amorphous In-Ga-O with In:Ga = 1:1, In atom (bonded to 6 O; 3.35 Å from the defect) at interstitial H (charge -1; as H on metal; nearest metals In at 1.8 Å, Ga at 2.1 Å, In at 2.3 Å, Ga at 3.3 Å and In at 3.4 Å) by r²SCAN (remark: not checked against measurements; a learned potential made the glass; usually not the lowest form at this charge; without the cell's charged background, about 0.2 eV higher per unit of positive charge; with the core hole its sign may differ) => In 1s XPS binding energy shift (initial-state approximation) referenced to the mean of all In sites in the defect-free film -0.45 eV, In 1s binding energy shift in the initial-state approximation, relative to the same atom without the defect -0.02 eV
elementary step *HCHO → *HCO + *H on Ir(111) in the presence of 1.9 adsorbed MeCp per nm², 1.61 nm² cell by r²SCAN+rVV10//rev-vdW-DF2 (remark: not checked against measurements) => reaction energy at infinite separation of the adsorbed species -0.64 eV
4H-silicon carbide, Au substitutional on Si (Au_Si), in its lowest form at each charge by r²SCAN (remark: not checked against measurements) => min eig(P_ij), elastic dipole tensor, q = +1, E_F − E_VBM = 0 (positive for expansion) 8.0 eV, second-largest principal value of the elastic dipole tensor P_ij at q = +1 with the Fermi level at the valence band edge (positive sign for expansion) 11.9 eV, highest principal component of the elastic dipole tensor, P_max (charge state +1, Fermi level at the valence band maximum, positive for expansion of the host) 15.6 eV
Co (0001), bare, reaction [C2H3O2]* + Ru(EtCp)2 → EtCp* + [C2H3O2]Ru(EtCp)* (Ru(EtCp)2 = bis(ethylcyclopentadienyl)ruthenium) at a full inhibitor layer of acetic acid (bound by AcOH → C2H3O2* + ½ H2; 6.8 per nm²), 1.47 nm² cell, gas at 10 Pa by transition-state theory on rev-vdW-DF2//r²SCAN+rVV10 (remark: not checked against measurements; a surface atom is drawn up, over an unknown barrier; from a constrained structure, not a true saddle; the final products' energy is unknown; with estimated vibrations) => log10 of the net turnover frequency in s⁻¹ at 150 °C, neglecting competing reactions -71.4, log10 of the net turnover frequency in s⁻¹ at 250 °C, neglecting competing reactions -58.0, log10 of the net turnover frequency in s⁻¹ at 350 °C, neglecting competing reactions -48.9
wz-Al0.75Sc0.25N with a cation-site In concentration of 4.17%, stress-free, one quasi-random Al34Sc12In2N48 cell by PBEsol => basal-plane static dielectric constant at fixed strain 9.75, static dielectric constant parallel to c at constant strain, ε_∥^S 12.78
Li adatom on a free-standing GaS monolayer containing a single top-layer S vacancy by HSE06+rVV10 on r²SCAN+rVV10 geometries (remark: the same calculation in r2SCAN+rVV10 missed its lab check; a site away from the opening is lower) => E_bind at the most favourable binding site, free-atom reference, positive when bound 2.19 eV, energy relative to an adatom on the pristine sheet at its deepest site -1.01 eV
gaseous TaOF3, name: trifluorooxotantalum by binary-encounter-Bethe (BEB) theory on Hartree-Fock orbitals with an ωB97M-V threshold (remark: not checked against measurements; Hartree-Fock's electronic state may differ from DFT's) => Maxwellian electron-impact ionization rate coefficient at T_e = 2 eV 3.4e-17 m³/s, Maxwellian electron-impact ionization rate coefficient at T_e = 3 eV 4.3e-16 m³/s, Maxwellian electron-impact ionization rate coefficient at T_e = 5 eV 4.2e-15 m³/s, Maxwellian electron-impact ionization rate coefficient at T_e = 10 eV 3.2e-14 m³/s
WO3 (tungsten trioxide) (P2_1/c, no. 14), As substitutional on W (As_W) by r²SCAN with HSE06 band edges (remark: a lower state may be missing; the carriers may be the host's own; a charge may not be stable; the host's gap is unsure; the carriers probably lie mostly on the host's atoms; this method missed its lab check) => (2+/3+) level relative to the valence band maximum 0.47 eV, (2+/3+) level's depth below the conduction band minimum 2.64 eV
structural model 2 of SiO2 on (110)-oriented Si, Si atom (bonded to 4 Si at 2.35 to 2.44 Å; 1.0 Å into the Si from the interface) in a stack by HSE06 (remark: one small model of the interface) => IAO-derived net atomic charge q(Si) in the ground state -0.14 e
layer-ordered wurtzite AlN with Y on 16.7% of cation sites, filling one basal plane after the next adjacent one, stress-free, Al40Y8N48 cell, single domain by PBEsol (remark: not checked against measurements) => piezoelectric stress coefficient e33 1.42 C m⁻², piezoelectric stress coefficient e31 -0.47 C m⁻², piezoelectric stress coefficient e15 -0.59 C m⁻², piezoelectric stress constant e31,f of a clamped thin film -1.03 C m⁻²
bare Si(100) in the p(2×2) buckled-dimer reconstruction, C atom (in CH3Zn; bonded to 3 H and Zn) of reacted ZnMe2 (split into CH3Zn (on Si) and CH3 (on Si)), coverage 0.85 per nm² by r²SCAN ΔSCF on r²SCAN+rVV10 geometries (remark: its lab check passed, but had no case like this; other products may be lower) => C 1s BE (vs. E_vac of the adsorbate-free surface, one-point calibration to experiment) 288.53 eV
the reaction AlH(Me-amd)* → AlH* + Me-amd* on Al/Co-terminated CoAl(110), Me-amd: N,N'-dimethylacetamidinate by RPBE//rev-vdW-DF2 (remark: this method puts whole depositions too far uphill) => reaction energy at infinite separation of the adsorbed species 1.38 eV
β-Ga2O3(010) slab with a fluorinated surface holding 11.6 F per nm², reaction Ga* + 3 F* + 2 CH4(g) → Ga vacancy + GaF(CH3)2(g) + 2 HF(g) at a top Ga atom (originally bonded to 3 F and 2 O), 1.37 nm² cell by ωB97M-V//r²SCAN+rVV10 (remark: r2SCAN+rVV10 missed its lab check on which materials etch; the surface is metastable, as it has a lower form) => overall reaction energy, normalized per atom removed 6.39 eV
amorphous Ga-Zn-O with Ga:Zn = 2:1, O atom (bonded to 4 Ga at 1.89 to 2.18 Å), defect-free, quenched sample 2 by r²SCAN with semicore states (remark: such values missed their lab check; a learned potential made the glass) => oxygen-17 quadrupolar coupling C_Q 3.43 MHz
gas-phase reaction Al(C2H5)2(CH3O) → AlH(C2H5)2 + HCHO by rev-vdW-DF2//PBE0-D3(BJ) (remark: the same calculation in ωB97M-V missed its lab check on main-group barriers; the saddle lies below the separated products) => activation enthalpy at 298 K (one step) 170.0 kJ mol⁻¹
ordered Hf0.5Zr0.5O2 (P-1, no. 2), Ga substitutional on Hf (Ga_Hf), an ordered alloy by r²SCAN (remark: this charge state isn't settled) => closest gallium–oxygen distance, charge state +1 1.93 Å, magnitude of the Ga displacement from its lattice site for defect charge +1 0.16 Å, closest gallium–oxygen distance, charge state -3 2.06 Å, magnitude of the Ga displacement from its lattice site for defect charge -3 0.16 Å
single WSe2 sheet on a polar monolayer In2S3 substrate of the α-In2Se3 structure type, 2×2 on √3×√3 cells, rotated by 30°, the polar layer strained to fit, the polar layer's dipole towards WSe2, which lies on its fourfold side by rev-vdW-DF2 (remark: not checked against measurements) => VB edge position relative to E_vac on the upper side -5.325 eV, conduction band minimum relative to the top vacuum level -4.304 eV
the gas-phase reaction RuF3 → RuF2 + F by a collision-limit estimate on r²SCAN-D4//PBE0-D3(BJ) with Lindemann falloff (remark: not checked against measurements; spin-orbit coupling is treated only roughly) => lg(k_upper / s⁻¹) at 300 °C, 100 Pa of N2 -18.0
amorphous SiO2 with 4.1 OH per 100 Å² of surface, reaction [C2H3O2]* + Ta(NMe2)5 → NMe2* + [C2H3O2]Ta(NMe2)4 (Ta(NMe2)5 = pentakis(dimethylamido)tantalum) at a full inhibitor layer of acetic acid (bound by AcOH + OH* → C2H3O2* + H2O; 3.4 per nm²), less one molecule per cell,, 1.45 nm² cell by HSE06-D3(BJ)//r²SCAN+rVV10 (remark: not checked against measurements; one patch of a glass that a learned potential made; the separated products may be too high; the slab has a lower form) => ΔE, separated reactants → separated products -0.31 eV
gaseous SbH2Cl⁺, doublet, rearranged, cation of: chlorodihydridoantimony by ωB97X-D3(BJ) => Hirshfeld atomic charge of Sb 0.61 e, algebraically smallest Hirshfeld charge of an individual hydrogen atom -0.01 e, maximum Hirshfeld partial charge among the H atoms 0.20 e, Hirshfeld atomic charge of Cl 0.20 e, Hirshfeld atomic spin population of antimony 0.94, minimum Hirshfeld atomic spin population ρ_s(H) 0.00
O vacancy near the amorphous SiO2/amorphous InGaZnO4 interface (model 2), 1.8 Å into the amorphous SiO2 from interface 1, total charge 0, reaction: Si-Si + H2O → Si-OH + H-Si by r²SCAN+rVV10 (remark: one path at one site in one model; the bonds that change differ from those named; may include a change elsewhere in the stack; not checked against measurements) => ΔE_rxn -2.28 eV
iridium cluster (n = 3) on a bare TiN(100) substrate, lowest form found, unreacted with the surface by r²SCAN+rVV10 (remark: this method missed its lab check) => energy released per atom when isolated adatoms aggregate into the cluster (positive if exothermic) 0.81 eV, single-atom removal energy, referenced to an isolated adatom on the surface 1.46 eV, E_f/atom, referenced to the bulk metal 2.10 eV, mean adsorption energy per atom relative to free atoms (positive = exothermic) 5.48 eV
a-InGaZnO (In:Ga:Zn = 4:1:1), O atom (bonded to 3 In and 1 Zn; to 2 In and 1 Zn without the defect; 3.84 Å from the defect) at interstitial H (charge -1; as H on metal; nearest metals In at 1.8 Å, In at 2.5 Å, In at 2.9 Å, Zn at 3.3 Å and Zn at 3.5 Å) by HSE06 on r²SCAN geometries (remark: such values missed their lab check; a learned potential made the glass; usually not the lowest form at this charge; includes a lasting rearrangement of the glass) => oxygen-17 quadrupolar coupling C_Q -2.96 MHz
amorphous In-Zn-O with In:Zn = 1:1, O atom (bonded to 3 In and 1 Zn; 2.79 Å from the defect) at an O vacancy holding one H (charge +1; as H on metal; the missing O was bonded to 1 In and 3 Zn; nearest metals Zn at 1.9 Å, Zn at 2.0 Å, Zn at 2.2 Å, In at 2.4 Å and Zn at 3.0 Å) by HSE06 on r²SCAN geometries (remark: such values missed their lab check; a learned potential made the glass; the sign means little, as η is near 1) => oxygen-17 quadrupolar coupling C_Q 2.46 MHz